Simulation summary

Task: estimate the GGA-PBEsol result for Sn7Rh2Ca (space group I4/mmm).
Answer: density of states within about 0.2 eV of the Fermi energy 0.453 states/eV per atom, arithmetic mean of the Voigt and Reuss shear moduli 25.10 GPa, Hill-averaged Young's modulus 68.02 GPa, C11 116.2 GPa, C12 69.42 GPa and C13 56.43 GPa

Q: What does LDA (VWN) give for AlMn3Ta2 (space group P4/mmm)?
A: The density of states within about 0.2 eV of the Fermi energy is 1.034 states/eV per atom, the spin polarization near E_F is -68.30 % and the max. atomic spin moment m_s is 0.759 μB.

Q: What does r²SCAN give for β-W-type InNb3 (uniaxial strain ε = -0.75% along [110])?
A: The density of states within about 0.2 eV of the Fermi energy is 1.429 states/eV per atom, the strain energy per atom is -0.504 meV atom⁻¹ and the σ (uniaxial, tension positive) is 0.949 GPa.

Q: What does LDA give for MoTiS4 (space group P-6m2) (ε_biax = +1% in the (0001) plane)?
A: The density of states within about 0.2 eV of the Fermi energy is 0.321 states/eV per atom.

Q: What does r²SCAN give for MgSn4N5 (space group Immm)?
A: The density of states within about 0.2 eV of the Fermi energy is 0.151 states/eV per atom, the arithmetic mean of the Voigt and Reuss shear moduli is 65.59 GPa, the Hill-averaged Young's modulus is 170.5 GPa, the Voigt-Reuss-Hill Poisson ratio ν_VRH is 0.300, the v_L (polycrystal) is 5.675 km/s and the speed of sound (shear waves, polycrystal) is 3.034 km/s.

Task: estimate the HSE result for SnTi3 (space group Cmcm) (8 GPa).
Answer: density of states within about 0.2 eV of the Fermi energy 0.565 states/eV per atom

Task: estimate the rMS-RPBEl result for Ta2HfGe2 (space group P4/mbm).
Answer: density of states within about 0.2 eV of the Fermi energy 0.262 states/eV per atom

Task: estimate the r²SCAN result for AgBaSi6 (space group P4/mmm).
Answer: density of states within about 0.2 eV of the Fermi energy 0.286 states/eV per atom

Task: estimate the GGA-PBEsol result for NbTiN2 (space group P4/mmm) (ε_biax = -0.8% in the (001) plane).
Answer: density of states within about 0.2 eV of the Fermi energy 0.451 states/eV per atom, ⟨v_F⟩ 8.003 10⁵ m/s and mean in-plane normal stress in the tension-positive convention -6.016 GPa

Task: estimate the HSE12 result for ordered ScTe0.5S0.5 (space group P4/mmm).
Answer: density of states within about 0.2 eV of the Fermi energy 0.427 states/eV per atom and ⟨v_F⟩ 8.584 10⁵ m/s

Task: estimate the MS-PBEl result for Ir2NpSi2 (space group P4/nmm) (+2.25% [001] uniaxial strain, lateral dimensions fixed) (remark: not the ground state).
Answer: density of states within about 0.2 eV of the Fermi energy 0.980 states/eV per atom, spin polarization near E_F 50.90 %, max. atomic spin moment m_s 3.452 μB, strain energy per atom 7.642 meV atom⁻¹ and σ (uniaxial, tension positive) 6.585 GPa

Q: What does HSE give for Hf2C (space group P-3m1) (on the lattice of Nb2C)?
A: The density of states within about 0.2 eV of the Fermi energy is 0.371 states/eV per atom and the ⟨v_F⟩ is 4.588 10⁵ m/s.

Q: What does GGA-PBEsol give for AuBaP (space group I-4m2) (in the unit cell of SrAuP)?
A: The density of states within about 0.2 eV of the Fermi energy is 0.174 states/eV per atom, the arithmetic mean of the Voigt and Reuss shear moduli is 41.18 GPa, the Hill-averaged Young's modulus is 108.8 GPa, the C11 is 151.2 GPa, the C12 is 78.78 GPa and the C13 is 69.09 GPa.

Q: What does GGA-PBEsol give for NiIn2S4 (space group I-4)?
A: The density of states within about 0.2 eV of the Fermi energy is 0.632 states/eV per atom, the spin polarization near E_F is -70.21 % and the max. atomic spin moment m_s is 1.093 μB.

Q: What does LDA give for AlB2-type vanadium diboride (space group P6/mmm) ((0001) biaxial strain, ε_∥ = -2.4%, ε_⊥ = 0)?
A: The density of states within about 0.2 eV of the Fermi energy is 0.376 states/eV per atom, the ⟨v_F⟩ is 5.266 10⁵ m/s, the strain energy per atom is 24.44 meV atom⁻¹ and the mean in-plane normal stress in the tension-positive convention is -23.14 GPa.

Q: What does GGA-PBEsol give for Cu4CoNb (space group F-43m) (ε_biax = +1.5% in the (001) plane) (remark: doubtful: the average over energy may be far from the value at the Fermi level itself, and can even change the other way)?
A: The density of states within about 0.2 eV of the Fermi energy is 0.423 states/eV per atom.

Q: What does GFN1-xTB (tight binding) give for titanium triselenide (space group Cmcm) ((010) biaxial strain, ε_∥ = +2.4%, ε_⊥ = 0)?
A: The density of states within about 0.2 eV of the Fermi energy is 0.169 states/eV per atom, the strain energy per atom is 8.709 meV atom⁻¹ and the mean in-plane normal stress in the tension-positive convention is 3.215 GPa.

Q: What does PBEsol+SOC give for AgRh3Ir2 (space group P3m1) (uniaxial strain ε = +1.5% along [0001])?
A: The density of states within about 0.2 eV of the Fermi energy is 1.282 states/eV per atom.

Task: estimate the GGA-PBEsol result for Pt2Al3 (space group P63/mmc) (at 6 GPa).
Answer: density of states within about 0.2 eV of the Fermi energy 0.395 states/eV per atom

Q: What does r2SCAN+SOC give for In3Se (space group Imm2)?
A: The density of states within about 0.2 eV of the Fermi energy is 0.313 states/eV per atom and the ⟨v_F⟩ is 9.148 10⁵ m/s.

Task: estimate the GGA-PBEsol result for AlZnHf2 (space group Pmmm).
Answer: density of states within about 0.2 eV of the Fermi energy 0.694 states/eV per atom, ⟨v_F⟩ 3.563 10⁵ m/s, arithmetic mean of the Voigt and Reuss shear moduli 52.51 GPa, Hill-averaged Young's modulus 137.1 GPa, Voigt-Reuss-Hill Poisson ratio ν_VRH 0.305 and v_L (polycrystal) 4.224 km/s

Q: What does MS2 give for Hf4ZrRh (space group P4/mmm) (-0.5% uniaxial strain along [001])?
A: The density of states within about 0.2 eV of the Fermi energy is 1.015 states/eV per atom.

Task: estimate the r²SCAN result for Co2TaMg (space group Fm-3m).
Answer: density of states within about 0.2 eV of the Fermi energy 0.347 states/eV per atom, ⟨v_F⟩ 4.440 10⁵ m/s, spin polarization near E_F 91.16 %, arithmetic mean of the Voigt and Reuss shear moduli 97.51 GPa, Hill-averaged Young's modulus 246.2 GPa and C11 280.7 GPa

Task: estimate the WC result for PtTi3Si4 (space group Pm) (uniaxial strain ε = +1.5% along [001]).
Answer: density of states within about 0.2 eV of the Fermi energy 0.613 states/eV per atom

Task: estimate the LDA result for Ta5Mo3 (space group P4/mmm).
Answer: density of states within about 0.2 eV of the Fermi energy 0.802 states/eV per atom

Q: What does GGA-PBEsol give for BaAu3Ge (space group I4mm)?
A: The density of states within about 0.2 eV of the Fermi energy is 0.405 states/eV per atom.

Task: estimate the LDA result for 2H-niobium disulfide (uniaxial strain ε = +1.5% along [1-100]).
Answer: density of states within about 0.2 eV of the Fermi energy 0.871 states/eV per atom, strain energy per atom 2.255 meV atom⁻¹ and σ (uniaxial, tension positive) 2.654 GPa

Q: What does LDA give for Mg2Ni3Si (space group R-3m) (-3% uniaxial strain along [0001])?
A: The density of states within about 0.2 eV of the Fermi energy is 0.347 states/eV per atom.

Task: estimate the GGA-PBEsol result for Ni2HfSi2 (space group I4/mmm) (uniaxial strain ε = +0.75% along [100]).
Answer: density of states within about 0.2 eV of the Fermi energy 0.514 states/eV per atom, strain energy per atom 0.369 meV atom⁻¹ and σ (uniaxial, tension positive) 1.318 GPa

Task: estimate the MS0 result for Ti3WHfC5 (space group R3m) (2 GPa).
Answer: density of states within about 0.2 eV of the Fermi energy 0.201 states/eV per atom

Q: What does MS-PBEl give for LaNi2In (space group R-3m)?
A: The density of states within about 0.2 eV of the Fermi energy is 0.732 states/eV per atom and the ⟨v_F⟩ is 4.012 10⁵ m/s.

Task: estimate the vdW-DF3-opt1 result for V2PdS2Se4 (space group C2/m).
Answer: density of states within about 0.2 eV of the Fermi energy 0.281 states/eV per atom